Simulation summary

amorphous Si$_{3}$N$_{4}$ with 4.3×10¹⁴ cm⁻² NH$_{2}$ and 4.3×10¹⁴ cm⁻² NH, WCl5 adsorbed on a full inhibitor layer of acetylacetone (enol) (bound by Hacac + NH2* → C5H7O2* + NH3; 3.4 per nm²), less one molecule per cell,, surface cell area 1.16 nm² by transition-state theory on r²SCAN+rVV10 (remark: not checked against measurements; one patch of a glass that a learned potential made; the slab has a lower form; with estimated vibrations) -> Arrhenius activation energy for molecular desorption (400 °C) 1.71 eV, log10 of the frequency factor for molecular desorption in s⁻¹ at 400 °C 19.0, log10 of the molecular desorption rate constant in s⁻¹ at 250 °C 2.5, log10 of the molecular desorption rate constant in s⁻¹ at 400 °C 6.1, log10 of the molecular desorption rate constant in s⁻¹ at 550 °C 8.5